Simulation summary

We ran r2SCAN on monoclinic Ga2PSb [Cm] and found that its mean distance from the P site to its 4 nearest neighbours is 2.402 Å.
When monoclinic iron aluminum oxide (FeAlO4) [P21/c] (same cell size and shape as RuAlO4) is calculated with LDA, the calculated band gap is 0.00 eV.